Calculations on an In atom (bonded to 6 O at 2.06 to 2.24 Å) in amorphous InGaZnO4 (cooled at 3 K/ps) (defect-free, quenched sample 1) with r2SCAN with semicore states (remark: such values missed their lab check, which had only other elements; a learned potential made the glass) yield a C_Q (e²qQ/h) of ¹¹⁵In of -210 MHz.